crystal; space group; system; theory; theoretical energy band gap [eV]; experiment
Sr₂OTe; P4/nmm, No. 129; 2 GPa; B3LYP; 3.26; -
strontium molybdate(IV); Imma, No. 74; -; HSE12+SOC; 0.00; -
SBN50; P2/m, No. 10; +2.4% biaxial strain parallel to (100), zero out-of-plane strain; AM05; 2.47; unstrained Ba0.5Sr0.5Nb2O6 (alloy, P4bm): optical gap 3.4 eV (indirect, with tail to 2.6 eV, photoelectrolysis quantum efficiency)
TaNb₂WC₄; R3m, No. 160; -; PBEsol+DMFT; 0.00; -